Calculated properties

crystal, method, Al–F bond distance in the adsorbate [Å]
Al/Rh-terminated RhAl(110) with adsorbed Al(C2H5)F, rev-vdW-DF2, 1.83